Computed values

compound	system	functional	remark	result
substitutional B on the Si site at the CSL interface of B20-type CoSi(001) against O-terminated α-quartz SiO$_{2}$(0001)	one impurity atom per 1.54 nm², near-coincidence match of 8:7 surface cells, in-plane rotation 0°, misfit accommodated by straining SiO$_{2}$ 2.9% and 1.8%	PBEsol	not checked against measurements; an idealized interface, with no sites tried inside the SiO2; the partner has distorted; the host has moments that may be an artifact; the interface was relaxed in a higher electronic state	impurity segregation energy at the most favourable site with respect to a substitutional lattice site in bulk CoSi (negative = exothermic) -1.01 eV
P substituting for Co at the coincidence interface of B20 CoSi(001) with Ti-terminated TiN(111)	substituting for Co 0.9 Å from the interface plane, one solute atom per 1.15 nm², matched at 6:15 surface cells, rotated by 0°, TiN strained by 1.5% and -2.4%	r²SCAN	not checked against measurements; an idealized interface, with no sites tried inside the TiN; the host has moments that may be an artifact; the interface was relaxed in a higher electronic state	solute segregation energy, referenced to a substitutional site in bulk CoSi (negative values favour segregation) -3.08 eV